With DFT-PBE, we obtain for Ag5CuSn2 (Pmm2) (-4.5% uniaxial strain along [100]) a N(E) within ~0.2 eV of E$_{F}$ of 0.281 states/eV per atom.

With MACE-MPA-0 (machine-learned potential), we obtain for MgCo5O6 (Cm) a bulk elastic modulus of 154 GPa.

Calculations on PbHfO$_{2}$S (P4/mmm) (pressurized to 6 GPa) with PET-OMat-S (machine-learned potential) yield a cell volume per atom of 16.8 Å3/atom.

Calculations on Cs3Cl2Br (Immm) with PET-OMat-S+D3(BJ) (machine-learned potential) yield a cell volume per atom of 44.3 Å3/atom.

Calculations on a sheet of NbSe$_{2}$ (niobium diselenide) with DFT-r2SCAN (remark: without LO-TO splitting) yield a maximum zone-center phonon frequency (no LO-TO splitting) of 293 cm⁻¹.

Calculations on Ge4STeSe2 (#6) ((001) plane strained biaxially by -1.5%) with rVV10 yield a cell volume per atom of 25.1 Å3/atom.

Calculations on In2GaAlO6 (P-6m2) with DFT (LDA) (remark: doubtful) yield a hole effective mass (harmonic mean over directions) of 1.827 m₀.

With DFT-PBEsol, we obtain for LiAuCuTl (F$\bar{4}$3m) a N(E) within ~0.2 eV of E$_{F}$ of 0.271 states/eV per atom and a ⟨v$_{F}$⟩ of 11.77 10⁵ m/s.

With WC, we obtain for Ni2Co3Al3 (P4mm) (remark: doubtful: it includes the strain energy of another functional's geometry) a ΔE$_{f}$ of -0.21 eV atom⁻¹.

Calculations on wurtzite BP (P63mc) (+1% biaxial strain in the (0001) plane) with DFT-r2SCAN yield a lowest optical-branch frequency at the BZ center (negative for an imaginary mode) of 223.2 cm⁻¹.

Calculations on Ga2PAs (P3m1) (P3m1 order with 33% unlike pairs) with DFT (LDA) yield a ΔE$_{f}$ of -0.36 eV atom⁻¹.

With DFT-PBE, we obtain for AlBN$_{2}$ (P3m1) (+2.25% shear deformation between [1$\bar{1}$00] and [11$\bar{2}$0]) a calculated E$_{g}$ (direct) of 4.848 eV.

With DFT-r2SCAN, we obtain for RbKCa$_{2}$F$_{6}$ (Fm$\bar{3}$m) (uniaxial strain ε = +1% along [001]) a mass density of 2.995 g/cm3, a mean NN distance of 2.407 angstrom, a minimum first-shell distance around K of 3.138 angstrom, a distance from K to its farthest first-shell neighbor of 3.155 angstrom and an average strain perpendicular to the loading direction of -0.136 %.

With rev-vdW-DF2, we obtain for TiPtSe$_{2}$Te$_{2}$ (P$\bar{3}$m1) (pressurized to 3 GPa) a N(E) within ~0.2 eV of E$_{F}$ of 0.597 states/eV per atom, a spin polarization near the Fermi level of 35.12 % and a largest on-site spin moment of 0.264 μ_B.

With SevenNet-l3i5 (machine-learned potential), we obtain for Cu$_{3}$Co (Fm$\bar{3}$m) (remark: not the ground state; without LO-TO splitting) a maximum zone-center phonon frequency (no LO-TO splitting) of 247 cm⁻¹.

With DFT-PBEsol, we obtain for HfZrGe$_{2}$O$_{8}$ (I$\bar{4}$) (uniaxial strain ε = -1.5% along [001]) a strain energy E$_{s}$ of 2.136 meV atom⁻¹ and a uniaxial stress (tension positive) of -4.217 GPa.

Calculations on hexagonal diamond Si (P63/mmc) (+3% biaxial strain in the (0001) plane) with GW (G0W0@LDA) yield a calculated E$_{g}$ (direct) of 1.049 eV. In experiments on unstrained Si (Fd-3m), the smallest direct gap is 3.3 eV (298 K).

With AM05, we obtain for ZnGa4 (P4/nbm) a lowest optical-branch frequency at the BZ center (negative for an imaginary mode) of 40.05 cm⁻¹.

With HSE06@PBE, we obtain for Mg$_{8}$S$_{3}$Se$_{3}$Te$_{2}$ (P3m1) a calculated E$_{g}$ (direct) of 2.278 eV.

Calculations on ordered TiS$_{0.5}$Se$_{1.5}$ (P$\bar{3}$m1) (P$\bar{3}$m1 chemical order, 25% hetero-pairs) with r2SCAN+rVV10 yield a N(E) within ~0.4 eV of E$_{F}$ of 0.249 states/eV per atom.

With DFT-r2SCAN, we obtain for BrF$_{3}$ (bromine trifluoride) (Cmc2$_{1}$) (under uniaxial strain of +3% in the [001] direction, other dimensions fixed) an average electron effective mass of 1.61 m₀.

Calculations on Ru5Ni3Ge4 (Pmm2) (on the lattice of Co5Ni3Ge4) with DFT-PBEsol yield a mean NN distance of 2.309 angstrom and a mean distance between the Ru site and its first-shell neighbors of 2.551 angstrom.

Calculations on CdMgSSe (P3m1) with B3LYP yield a calculated E$_{g}$ of 2.60 eV.

Calculations on Y$_{2}$In$_{2}$AlN$_{5}$ (R$\bar{3}$m) with DFT-PBEsol yield an average electron effective mass of 0.38 m₀.

With rSCAN, we obtain for tetragonal NbRu (pressurized to 12 GPa) a N(E) within ~0.2 eV of E$_{F}$ of 1.069 states/eV per atom and a ⟨v$_{F}$⟩ of 5.031 10⁵ m/s.

Calculations on ordered W$_{0.5}$Mo$_{0.5}$O$_{3}$ (P4mm) (pressurized to 3 GPa) with SevenNet-0 (machine-learned potential) (remark: without LO-TO splitting) yield a maximum zone-center phonon frequency (no LO-TO splitting) of 941 cm⁻¹.

With DFT (LDA), we obtain for TaSiAs (P4/nmm) (biaxial ε$_{∥}$ = +0.5%, (001) plane) a calculated E$_{g}$ of 0.00 eV.

Calculations on TiV$_{2}$NbO$_{8}$ (Pm) with PW91 yield a N(E) within ~0.4 eV of E$_{F}$ of 0.328 states/eV per atom, a spin polarization near the Fermi level of 41.67 % and a largest on-site spin moment of 1.251 μ_B.

Calculations on MoReS4 (R3m) (at 6 GPa) with rev-vdW-DF2 yield a N(E) within ~0.2 eV of E$_{F}$ of 0.577 states/eV per atom.

Calculations on ordered SnSe$_{0.5}$Te$_{0.5}$ (R$\bar{3}$m) with DFT-PBEsol yield a mass density of 6.452 g/cm3, a mean NN distance of 3.023 angstrom, a cell length a of 4.330 angstrom, a unit cell dimension c of 21.11 angstrom and a Sn-site bond length averaged over the 6 nearest neighbours of 3.059 angstrom.

With r2SCAN+D3(BJ), we obtain for Cu$_{2}$In$_{3}$ (C2/m) (pressurized to 7.5 GPa) a N(E) within ~0.2 eV of E$_{F}$ of 0.306 states/eV per atom.

With DFT-PBE, we obtain for CdZnSSe (P3m1) (+2% biaxial strain in (0001), no Poisson relaxation) (remark: without LO-TO splitting) a maximum zone-center phonon frequency (no LO-TO splitting) of 267 cm⁻¹.